Crystal	Symmetry	Theory	Result
Sr4Cu3In	Pmm2	r2SCAN	ħω_p (intraband, unscreened) 3.32 eV; minimum unscreened ħω_p over polarizations 2.32 eV; energy of the lowest-lying plasmon 9.64 eV; plasmonic FOM (−Re ε/Im ε) at 633 nm 0.94; αs (opaque sample) 35 %; visible transmittance T_vis at a film thickness of 10 nm 49 %
LaCuSbO	#129	r2SCAN	ħω_p (intraband, unscreened) 3.47 eV; minimum unscreened ħω_p over polarizations 1.36 eV; energy of the lowest-lying plasmon 1.78 eV; width of the transparency window above the plasmon 0.50 eV; αs (opaque sample) 59 %; visible transmittance T_vis at a film thickness of 10 nm 72 %
LaY2Ni2B2N3	#139	r2SCAN	ħω_p (intraband, unscreened) 3.38 eV; minimum unscreened ħω_p over polarizations 2.37 eV; energy of the lowest-lying plasmon 13.00 eV; αs (opaque sample) 60 %; visible transmittance T_vis at a film thickness of 10 nm 55 %; spectral width of the hyperbolic regime 0.00 eV
Mg2Rh5SnSi2	#127	r2SCAN	ħω_p (intraband, unscreened) 3.40 eV; minimum unscreened ħω_p over polarizations 2.17 eV; energy of the lowest-lying plasmon 13.35 eV; plasmonic FOM (−Re ε/Im ε) at 633 nm 0.13; αs (opaque sample) 43 %; visible transmittance T_vis at a film thickness of 10 nm 30 %
BaMg8Ag4	#139	r2SCAN	ħω_p (intraband, unscreened) 4.80 eV; minimum unscreened ħω_p over polarizations 4.68 eV; energy of the lowest-lying plasmon 9.31 eV; plasmonic FOM (−Re ε/Im ε) at 633 nm 1.5; αs (opaque sample) 21 %; visible transmittance T_vis at a film thickness of 10 nm 35 %
Sc4PdZnGa2	R-3m	r2SCAN	ħω_p (intraband, unscreened) 3.26 eV; energy of the lowest-lying plasmon 13.49 eV; αs (opaque sample) 48 %; visible transmittance T_vis at a film thickness of 10 nm 29 %; spectral width of the hyperbolic regime 0.00 eV; average interband contribution to Im(ε) in the 800–2500 nm range 27
BiSn2S4	#166	r²SCAN+rVV10	ħω_p (intraband, unscreened) 2.80 eV; minimum unscreened ħω_p over polarizations 2.66 eV; energy of the lowest-lying plasmon 0.99 eV; width of the transparency window above the plasmon 0.00 eV; αs (opaque sample) 60 %; visible transmittance T_vis at a film thickness of 10 nm 26 %
Ca2AgGa7	#115	r2SCAN	ħω_p (intraband, unscreened) 4.89 eV; minimum unscreened ħω_p over polarizations 2.38 eV; energy of the lowest-lying plasmon 13.19 eV; plasmonic FOM (−Re ε/Im ε) at 633 nm 0.01; αs (opaque sample) 38 %; visible transmittance T_vis at a film thickness of 10 nm 16 %
EuPtGe3	#107	r2SCAN	ħω_p (intraband, unscreened) 3.83 eV; minimum unscreened ħω_p over polarizations 2.76 eV; αs (opaque sample) 42 %; visible transmittance T_vis at a film thickness of 10 nm 26 %; average interband contribution to Im(ε) in the 800–2500 nm range 36
YRh5	#191	r2SCAN	ħω_p (intraband, unscreened) 5.49 eV; minimum unscreened ħω_p over polarizations 5.06 eV; energy of the lowest-lying plasmon 9.49 eV; plasmonic FOM (−Re ε/Im ε) at 633 nm 0.63; αs (opaque sample) 28 %; visible transmittance T_vis at a film thickness of 10 nm 19 %
AgZnSn	#139	r2SCAN	ħω_p (intraband, unscreened) 7.39 eV; minimum unscreened ħω_p over polarizations 6.63 eV; energy of the lowest-lying plasmon 12.43 eV; plasmonic FOM (−Re ε/Im ε) at 633 nm 1.0; αs (opaque sample) 21 %; visible transmittance T_vis at a film thickness of 10 nm 17 %
Pt2AgAu	#99	r2SCAN	ħω_p (intraband, unscreened) 6.03 eV; minimum unscreened ħω_p over polarizations 4.55 eV; energy of the lowest-lying plasmon 23.87 eV; plasmonic FOM (−Re ε/Im ε) at 633 nm 0.59; αs (opaque sample) 30 %; visible transmittance T_vis at a film thickness of 10 nm 24 %